First-principles data

HSE06 run on monoclinic HfO2 [#14], complex of a N interstitial defect and a Sn atom occupying a Hf lattice site (N_i–Sn_Hf), charge 0, spin 1/2, about C1 symmetry, nucleus: O with 4 Hf at 2.13 to 2.28 Å, 3.59 Å from the atom with the most spin finished: isotropic ¹⁷O hyperfine coupling a = -4.37 MHz, axial ¹⁷O hyperfine coupling b (A∥ = a + 2b) = -1.44 MHz, quadrupole coupling eQVzz/h of ¹⁷O = -1.09 MHz, field-gradient asymmetry η = 0.36, net spin on the atom (in its Voronoi cell) = 0.007 electrons, net s spin on the atom (in its PAW sphere) = 0.001 electrons
HSE06 run on α-Al2O3, complex of a Zr atom occupying an Al lattice site and a C atom occupying an O lattice site (Zr_Al–C_O), charge 0, spin 1/2, about C1 symmetry, nucleus: O with 4 Al at 1.85 to 2.01 Å, 2.66 Å from the atom with the most spin finished: isotropic ¹⁷O hyperfine coupling a = -14.8 MHz, axial ¹⁷O hyperfine coupling b (A∥ = a + 2b) = -5.58 MHz, quadrupole coupling eQVzz/h of ¹⁷O = 2.75 MHz, field-gradient asymmetry η = 0.44, net spin on the atom (in its Voronoi cell) = 0.033 electrons, net s spin on the atom (in its PAW sphere) = 0.002 electrons
r2SCAN on HSE06 geometries run on baddeleyite (ZrO2), complex of interstitial O and a Ge atom occupying a Zr lattice site (O_i–Ge_Zr), charge +1, spin 1/2, about C1 symmetry, nucleus: O with 4 Zr at 2.14 to 2.28 Å, 2.79 Å from the atom with the most spin (remark: in a test radical the isotropic part was over 25% off the all-electron value) finished: isotropic ¹⁷O hyperfine coupling a = -5.70 MHz, axial ¹⁷O hyperfine coupling b (A∥ = a + 2b) = -3.62 MHz